Relaxed structures from a DFT study of the aqueous cleavage of the Si-O bond of Si(OH)3-OAl(OH)2(H2O) (a cluster model of a silicate of Al) by water (helped by H3PO4); 3 further explicit waters

They can include metastable forms and fragments. Learned potentials proposed many of the starting structures.

An intermediate (1 Al, 18 H, 15 O, 1 P and 1 Si atoms, singlet), relaxed in B3LYP-D4 in a continuum of water:
36
pbc="F F F"
O -0.866 -1.129 -1.993
Al -1.235 -0.761 -0.257
O -1.826 -0.28 1.546
O -0.107 2.717 0.773
O 0.527 -0.343 0.257
Si 1.588 -0.497 1.751
O 1.201 -2.148 1.686
O 2.526 -0.77 3.18
O 2.86 0.234 0.952
O -1.613 1.09 -0.696
O 1.127 0.009 -3.098
P 1.338 1.518 -2.665
O 2.289 2.173 -3.607
O -0.154 2.173 -2.791
O 1.622 1.608 -1.179
O 0.454 0.532 2.525
O -3.136 -1.237 -0.552
O -0.984 -2.573 0.415
H 0.332 -0.472 -2.635
H -2.262 -0.956 2.088
H 0.114 2.091 1.495
H 0.59 2.554 0.099
H 1.552 -2.666 2.425
H 3.156 -0.065 3.38
H 2.659 0.682 0.108
H -1.184 1.743 -0.066
H -1.288 1.387 -1.577
H 0.873 0.371 -0.338
H -0.897 -2.055 -2.267
H -0.48 2.23 -3.705
H 0.626 0.662 3.47
H -1.059 0.084 2.082
H -3.83 -0.812 -0.021
H -3.432 -1.197 -1.477
H -0.971 -3.295 -0.233
H -0.112 -2.601 0.925

An intermediate (1 Al, 18 H, 15 O, 1 P and 1 Si atoms, singlet), relaxed in B3LYP-D4 in a continuum of water:
36
pbc="F F F"
O -1.457 0.464 -1.644
Al -1.692 -0.008 0.108
O -2.04 -0.487 1.829
O -1.98 1.884 0.543
O 0.165 0.146 0.536
Si 1.263 -0.842 1.449
O 1.284 -2.042 0.27
O 0.314 -1.072 2.756
O 2.556 0.179 1.423
O -3.621 -0.311 -0.309
O 3.005 1.238 -3.282
P 2.022 0.662 -2.321
O 0.629 0.425 -3.027
O 2.566 -0.808 -1.935
O 1.781 1.428 -1.018
O 2.584 -2.081 2.501
O -1.35 -1.912 -0.438
O -0.073 3.375 -0.513
H -1.921 1.264 -1.926
H -2.658 -1.217 1.963
H -1.281 2.5 0.156
H -2.041 2.08 1.491
H 1.771 -2.855 0.475
H -0.648 -0.838 2.539
H 2.526 0.819 0.681
H -3.987 0.083 -1.117
H -4.279 -0.183 0.394
H 0.669 0.717 -0.117
H -0.225 0.429 -2.411
H 2.051 -1.288 -1.246
H 3.483 -1.726 2.602
H 2.276 -2.318 3.392
H -1.563 -2.105 -1.365
H -0.399 -2.16 -0.318
H 0.628 2.737 -0.798
H -0.359 3.822 -1.324

The products' complex (1 Al, 18 H, 15 O, 1 P and 1 Si atoms, singlet), relaxed in B3LYP-D4 in a continuum of water:
36
pbc="F F F"
O -1.538 1.659 1.423
Al -0.056 2.511 0.951
O -0.364 4.185 0.634
O 0.361 1.604 -0.593
O 1.204 2.098 2.095
Si 0.455 -1.498 1.936
O 1.213 -1.813 0.518
O -1.081 -0.958 1.687
O 1.286 -0.435 2.839
O 0.124 -2.159 -1.948
O -3.18 1.039 -0.479
P -2.868 -0.292 -1.243
O -2.809 -1.486 -0.214
O -1.38 -0.087 -1.759
O -3.86 -0.562 -2.302
O 2.368 -1.025 -3.143
O 0.373 -2.959 2.661
O 2.517 0.166 -0.751
H -2.041 2.013 2.172
H 0.379 4.793 0.525
H -0.326 1.032 -1.029
H 1.238 1.102 -0.647
H 1.783 -1.096 0.135
H -1.25 0.027 1.684
H 1.291 0.537 2.584
H 0.461 -2.218 -1.019
H -0.833 -0.942 -1.89
H -2.537 1.299 0.272
H -2.132 -1.375 0.525
H 2.073 2.515 2.026
H 1.543 -1.496 -2.886
H -0.302 -3.008 -2.145
H -0.196 -3.059 3.439
H 2.111 -0.44 -3.873
H 2.591 -0.197 -1.677
H 3.383 0.525 -0.507

The products' complex (1 Al, 18 H, 15 O, 1 P and 1 Si atoms, singlet), relaxed in B3LYP-D4 in a continuum of water:
36
pbc="F F F"
O 0.322 0.712 1.376
Al 1.033 1.66 -0.119
O -0.717 2.358 -0.598
O 0.597 0.306 -1.41
O 2.685 0.64 0.232
Si 0.859 -2.866 0.355
O 2.278 -2.036 0.181
O -0.007 -1.939 1.379
O 1.305 -4.321 0.956
O -2.043 1.454 2.306
O -2.731 0.791 -0.214
P -2.626 -0.716 -0.464
O -2.468 -1.547 0.796
O -1.547 -1.021 -1.517
O -4.048 -1.21 -1.075
O 1.507 3.114 0.81
O 0.044 -3.099 -1.033
O 1.873 2.567 -1.664
H -0.536 1.043 1.777
H -0.94 3.177 -0.129
H -0.306 -0.192 -1.46
H 1.286 -0.295 -1.727
H 3.034 -2.497 -0.215
H 0.272 -0.281 1.384
H 0.663 -5.047 0.954
H -2.457 1.249 1.426
H 3.472 0.859 -0.292
H -1.519 1.733 -0.492
H -1.011 -1.837 1.189
H 2.601 -0.352 0.229
H 1.472 3.018 1.769
H -2.139 2.412 2.42
H -0.601 -2.376 -1.29
H -4.303 -0.731 -1.88
H 2.098 2.086 -2.477
H 2.598 3.187 -1.482

The reactants' complex (1 Al, 18 H, 15 O, 1 P and 1 Si atoms, singlet), relaxed in B3LYP-D4 in a continuum of water:
36
pbc="F F F"
O -2.283 0.203 -1.073
Al -1.083 0.75 0.323
O -2.198 2.39 0.387
O -2.257 0.062 1.696
O -0.177 -0.773 0.334
Si 1.179 -1.594 0.419
O 1.108 -3.037 -0.349
O 1.49 -1.875 2.018
O 2.442 -0.701 -0.191
O 2.529 1.684 1.163
O -1.105 -0.663 -3.126
P 0.378 -1.007 -3.247
O 1.253 0.027 -2.51
O 0.731 -2.439 -2.901
O 0.759 -0.896 -4.831
O 0.033 1.593 -0.97
O -0.033 1.654 1.701
O -0.868 -1.335 3.444
H -2.956 -0.449 -0.822
H -1.811 3.205 0.747
H -2.86 0.674 2.146
H -1.774 -0.474 2.403
H -2.704 2.636 -0.405
H 2.15 -2.533 2.279
H 2.216 -0.403 -1.113
H 3.102 1.599 1.94
H 2.622 0.828 0.673
H 0.557 -0.024 -5.206
H -0.145 1.323 2.606
H 0.962 -2.921 -1.335
H 0.529 0.976 -1.647
H -0.299 2.365 -1.453
H 0.964 1.704 1.536
H -1.794 -0.171 -1.916
H -0.657 -0.839 4.25
H 0.001 -1.539 3.029
